First-principles data

HSEsol run on Cs12Hg11Sb12Se36Sn in Cm finished: calculated energy gap = 1.42 eV